{"formula": "Ga2AlN2P", "sg": "Imm2", "xc": "B3LYP", "computed maximum gap around the Fermi energy [eV]": 1.533, "computed E_LUMO − E_HOMO [eV]": 1.533}
{"formula": "L12-ordered Pt3Co", "case": "point defect Li_Pt, substituted fraction x = 1/24", "xc": "PBEsol+DMFT", "largest paramagnetic-state d-shell local moment at long times [μB]": 1.615, "max. d-shell μ_inst [μB]": 1.919}
{"formula": "LaGe2NbO8", "sg": "No. 82", "case": "neutral point defect Vac_Ge (site 2 of 2), 60-atom supercell, elemental reference states", "xc": "PET-OMat-S (machine-learned potential)", "formation enthalpy [eV]": 7.56}
{"formula": "stannite HgCu2SiTe4", "case": "point defect Ag_Hg, substituted fraction x = 1/5", "xc": "r2SCAN+D3(BJ)", "remark": "doubtful: it includes the strain energy of another functional's geometry", "ΔE_sub [eV]": 0.09}
{"formula": "Cr3Nb4", "sg": "No. 191", "xc": "GGA-PBEsol", "atomic volume [Å^3/atom]": 15.1}
{"formula": "Ag4LaMg8", "sg": "No. 139", "case": "neutral point defect Vac_Mg (14-fold site), cell size N_atoms = 52", "xc": "r2SCAN-L", "N(E) within ~0.4 eV of EF [states/eV per atom]": 0.532}
{"formula": "YS", "case": "(001) surface slab, ca. 11 Å thick, outermost yttrium exchanged for lutetium", "xc": "HSE12s", "computed band gap [eV]": 0.00}
{"formula": "IrHf2", "sg": "No. 139", "case": "(100) facet, 6.5 Å slab", "xc": "GGA-PBEsol", "N(E) within ~0.2 eV of EF [states/eV per atom]": 1.034}
{"formula": "CrCuAl", "sg": "P4/nmm", "case": "Cd substituting for Al, 1 in 8", "xc": "HSE", "ΔE_sub [eV]": 1.57}
{"formula": "Zr3GeO8", "sg": "No. 121", "case": "point defect La_Zr (4-fold site), substituted fraction x = 1/6", "xc": "revTPSS", "remark": "doubtful: it includes the strain energy of another functional's geometry", "ΔE_sub [eV]": 3.04}
{"formula": "CuTiB", "sg": "No. 63", "case": "(001) facet, 7.5 Å slab", "xc": "BLYP", "N(E) within ~0.2 eV of EF [states/eV per atom]": 0.559}
{"formula": "Al4Fe5W", "sg": "No. 123", "xc": "r²SCAN", "remark": "doubtful: it relaxed to a cell whose proportions differ from the given one's by over 8%", "N(E) within ~0.2 eV of EF [states/eV per atom]": 0.820, "spin polarisation near the Fermi level [%]": -23.39, "C11 [GPa]": 98.31, "C12 [GPa]": 153.8, "C13 [GPa]": 66.38, "C33 [GPa]": 200.1}